DFT results

We ran ωB97M-V/SMD//B3LYP-D4 on the Si–N scission reaction between F⁻ and a water-solvated silicon nitride cluster (Si(NH<sub>2</sub>)F<sub>2</sub>-NHSiH<sub>3</sub>) (3 added explicit waters, c(etchant) = 1 mol/L, along the associative path) (remark: this method missed its lab check) and found that its ΔE(IM3, adduct) relative to separated reactants is -100.4 kJ mol⁻¹, its electronic energy of the fourth transition state relative to the separated reactants (Si-F forms) is -59.6 kJ/mol, its relative electronic energy of intermediate 4 (adduct, separated reactants = 0) is -110.5 kJ mol⁻¹, its electronic energy of the fifth transition state relative to the separated reactants (H transfer) is -80.3 kJ/mol, its electronic energy change from the separated reactants to the fifth intermediate (an adduct) is -85.3 kJ mol⁻¹ and its electronic energy of the sixth transition state relative to the separated reactants (H transfer) is -70.3 kJ/mol.

We ran rev-vdW-DF2 on alpha-zirconium in #194 and found that its nearest-neighbour Zr-Zr distance is 3.169 Å.

We ran PBEsol on Lu<sub>7</sub>Te in #63 (r2SCAN-optimized geometry with lattice parameters a < b < c) (remark: a lower, magnetic state may exist) and found that its average Fermi velocity is 2.20 ×10⁵ m/s.

When Al(CH<sub>3</sub>)Cl on Al-terminated Al<sub>3</sub>Ti(110) is calculated with RPBE//rev-vdW-DF2 (remark: the same calculation in rev-vdW-DF2 missed its lab check), the formation energy w.r.t. Al(s) + CH<sub>4</sub>(g) + HCl(g) + H<sub>2</sub>(g) is -1.08 eV.

We ran r2SCAN on an O atom (bonded to 4 In; 2.92 Å from the defect) at an O vacancy holding one H (charge +1; as H on metal; the missing O was bonded to 3 In; nearest metals In at 1.9 Å, In at 2.0 Å, In at 2.9 Å, In at 3.6 Å and In at 3.7 Å) in non-crystalline In<sub>2</sub>O<sub>3</sub> (remark: not checked against measurements; a learned potential made the glass; without the cell's charged background, about 0.2 eV higher per unit of positive charge; with the core hole its sign may differ) and found that its O 1s BE shift (initial state only) vs. mean O BE of the defect-free film is 0.04 eV and its ΔE<sub>B</sub>(O 1s, initial state) with respect to the same site in the defect-free cell is 0.08 eV.

When sulfur outdiffusion at the aluminum (111) surface (2.0 S/nm², subsurface (≤ 2.15 Å deep) → surface, most stable site of each) is calculated with BEEF-vdW on rescaled rev-vdW-DF2 geometries (remark: not checked against measurements; a host atom moved far off its site), the overall classical barrier height (ZPE excluded) is 0.09 eV.

When the gas-phase reaction Al(C2H5)Br2 → AlHBr2 + C2H4 is calculated with r2SCAN+rVV10//PBE0-D3(BJ) (remark: the same calculation in ωB97M-V missed its lab check), the enthalpy of reaction at 298 K is 139.0 kJ mol⁻¹.

We ran rev-vdW-DF2 on Mo(NH<sub>2</sub>)F<sub>2</sub>* + H* → Mo(NH<sub>2</sub>)F* + HF* on the Mo/N-terminated β-Mo<sub>2</sub>N(001) surface and found that its Mo-F separation at the saddle point for the dissociating bond is 3.47 Å, its fluorine-hydrogen distance in the activated complex (bond being formed) is 1.15 Å, its magnitude of the TS imaginary frequency with the slab atoms held fixed is 635 cm⁻¹, its total net Bader charge of the adsorbed species in the TS geometry is -0.91 e and its ZPE correction to E<sub>a</sub>,fwd is -0.07 eV.